Computed values

TiMn4Sn (F-43m)
functional: PBEsol+DMFT
largest lasting moment of a d shell in the paramagnet: 0.867 μB
largest instantaneous moment of a d shell: 2.171 μB

ordered VMoS₂Te₁.₅Se₀.₅ (Pm)
functional: PBEsol+DMFT
largest lasting moment of a d shell in the paramagnet: 0.653 μB
largest instantaneous moment of a d shell: 1.904 μB
mass enhancement of the quasiparticles: 1.599

Mn3N (P-6m2), (11-20) surface, 6.4 Å film
functional: PBEsol+DMFT
largest lasting moment of a d shell in the paramagnet: 3.928 μB
largest instantaneous moment of a d shell: 4.007 μB

orthorhombic GdNiO₃
functional: PBEsol+DMFT
largest lasting moment of a d shell in the paramagnet: 0.622 μB
largest instantaneous moment of a d shell: 1.369 μB
mass enhancement of the quasiparticles: 2.721

Hf-Zr-Ti-Sn compound Hf₂ZrTi₃Sn₃ (Amm2)
functional: PBEsol+DMFT
largest lasting moment of a d shell in the paramagnet: 0.173 μB
largest instantaneous moment of a d shell: 1.671 μB
mass enhancement of the quasiparticles: 1.153

strontium cobalt copper phosphide (Sr₂CoCuP₂) (P6̄m2)
functional: PBEsol+DMFT
largest lasting moment of a d shell in the paramagnet: 0.697 μB
largest instantaneous moment of a d shell: 1.495 μB

calcium lanthanum ruthenium oxide (Ca₂LaRuO₆) (R3̄)
functional: PBEsol+DMFT
largest lasting moment of a d shell in the paramagnet: 2.430 μB
largest instantaneous moment of a d shell: 2.733 μB

Te₄O₉ (R3̄), Cu_{Te} (6-fold site), 1 in every 8 substituted
functional: PBEsol+DMFT
largest lasting moment of a d shell in the paramagnet: 0.000 μB
largest instantaneous moment of a d shell: 0.869 μB

Sc-Co-Ga compound Sc₂CoGa (P4/mmm), neutral V_{Ga}, calculated in a cell of 32 atoms
functional: PBEsol+DMFT
largest lasting moment of a d shell in the paramagnet: 0.554 μB
largest instantaneous moment of a d shell: 1.518 μB

Ru-Co-Ni compound RuCoNi (C2/m), (100) slab, slab thickness = 10.5 Å
functional: PBEsol+DMFT
largest lasting moment of a d shell in the paramagnet: 1.176 μB
largest instantaneous moment of a d shell: 1.756 μB
mass enhancement of the quasiparticles: 2.394

iron chromium selenide (FeCr₂Se₄) (C2/m), (010) slab, slab thickness = 3.6 Å
functional: PBEsol+DMFT
largest lasting moment of a d shell in the paramagnet: 3.154 μB
largest instantaneous moment of a d shell: 3.479 μB

Fe-Al compound Fe₃Al₄ (I4/mmm)
functional: PBEsol+DMFT
largest lasting moment of a d shell in the paramagnet: 1.119 μB
largest instantaneous moment of a d shell: 1.980 μB
mass enhancement of the quasiparticles: 2.709

Mn3Ge (P63/mmc)
functional: PBEsol+DMFT
largest lasting moment of a d shell in the paramagnet: 1.544 μB
largest instantaneous moment of a d shell: 2.428 μB

Hf-Co-Al compound HfCo₃Al₂ (P3̄m1)
functional: PBEsol+DMFT
largest lasting moment of a d shell in the paramagnet: 0.315 μB
largest instantaneous moment of a d shell: 1.400 μB

tantalum molybdenum nitride (Ta₂MoN₃) (P6̄2m), neutral V_{Mo}, calculated in a cell of 36 atoms
functional: PBEsol+DMFT
largest lasting moment of a d shell in the paramagnet: 0.226 μB
largest instantaneous moment of a d shell: 1.766 μB

ordered Ta₀.₅Nb₂.₅Cd₂ (Cmmm)
functional: PBEsol+DMFT
largest lasting moment of a d shell in the paramagnet: 0.129 μB
largest instantaneous moment of a d shell: 1.779 μB
mass enhancement of the quasiparticles: 1.101

tantalum tungsten molybdenum nitride (TaW₃MoN₅) (P3m1)
functional: PBEsol+DMFT
largest lasting moment of a d shell in the paramagnet: 0.133 μB
largest instantaneous moment of a d shell: 1.734 μB

Ba2LaRuO6 (R-3), Na substituting for Ba, 1 in 6
functional: PBEsol+DMFT
remark: not the ground state
largest lasting moment of a d shell in the paramagnet: 2.321 μB
largest instantaneous moment of a d shell: 2.655 μB

DyNi2Ge2 (I4/mmm), (100) surface, 4.0 Å film
functional: PBEsol+DMFT
largest lasting moment of a d shell in the paramagnet: 0.060 μB
largest instantaneous moment of a d shell: 0.988 μB
mass enhancement of the quasiparticles: 1.135

Co-Ni compound CoNi₃ (R3̄m), (112̄0) slab, slab thickness = 3.7 Å
functional: PBEsol+DMFT
largest lasting moment of a d shell in the paramagnet: 1.601 μB
largest instantaneous moment of a d shell: 1.884 μB
mass enhancement of the quasiparticles: 3.886

cobalt nickel sulfide (Co₅NiS₈) (I4̄m2), neutral V_{Co} (6-fold site), calculated in a cell of 28 atoms
functional: PBEsol+DMFT
largest lasting moment of a d shell in the paramagnet: 0.374 μB
largest instantaneous moment of a d shell: 1.542 μB

Co-Pt-Cu-Al compound Co₂PtCu₄Al₃ (P3m1)
functional: PBEsol+DMFT
largest lasting moment of a d shell in the paramagnet: 0.938 μB
largest instantaneous moment of a d shell: 1.556 μB

barium iridium rhodium oxide (BaIrRhO₆) (P312), neutral Rhᵢ, calculated in a cell of 27 atoms
functional: PBEsol+DMFT
largest lasting moment of a d shell in the paramagnet: 0.079 μB
largest instantaneous moment of a d shell: 1.206 μB

Pt-Ni compound Pt₇Ni₂ (P3̄1m)
functional: PBEsol+DMFT
largest lasting moment of a d shell in the paramagnet: 0.555 μB
largest instantaneous moment of a d shell: 1.066 μB
mass enhancement of the quasiparticles: 1.537

(112̄0)-oriented NiAs-type CoSb surface (P6₃/mmc), slab thickness = 3.8 Å
functional: PBEsol+DMFT
largest lasting moment of a d shell in the paramagnet: 0.450 μB
largest instantaneous moment of a d shell: 1.473 μB
mass enhancement of the quasiparticles: 1.749

potassium tantalum iron oxide (K₃Ta₂FeO₉) (P3̄m1), neutral V_{K} (site 1 of 2), calculated in a cell of 30 atoms
functional: PBEsol+DMFT
largest lasting moment of a d shell in the paramagnet: 2.767 μB
largest instantaneous moment of a d shell: 3.051 μB

Mn-Co-Ga compound Mn₂CoGa (F4̄3m), Ti_{Co}, Ti doping level: 12.5%
functional: PBEsol+DMFT
largest lasting moment of a d shell in the paramagnet: 3.289 μB
largest instantaneous moment of a d shell: 3.511 μB

ReB2-type RuB₂
functional: PBEsol+DMFT
largest lasting moment of a d shell in the paramagnet: 0.105 μB
largest instantaneous moment of a d shell: 1.528 μB
mass enhancement of the quasiparticles: 1.111

Zr-Co-Ni-Zn compound ZrCoNiZn (F4̄3m), neutral Co_{Ni}, calculated in a cell of 32 atoms
functional: PBEsol+DMFT
largest lasting moment of a d shell in the paramagnet: 0.406 μB
largest instantaneous moment of a d shell: 1.434 μB

LiNbO2 (P63/mmc)
functional: PBEsol+DMFT
largest lasting moment of a d shell in the paramagnet: 0.000 μB
largest instantaneous moment of a d shell: 1.512 μB

FeCoSi (P-62m), Ni substituting for Co, 1 in 9
functional: PBEsol+DMFT
largest lasting moment of a d shell in the paramagnet: 1.718 μB
largest instantaneous moment of a d shell: 2.228 μB

pyrolusite (MnO₂), Al_{Mn}, 1 in every 8 substituted
functional: PBEsol+DMFT
largest lasting moment of a d shell in the paramagnet: 2.789 μB
largest instantaneous moment of a d shell: 3.030 μB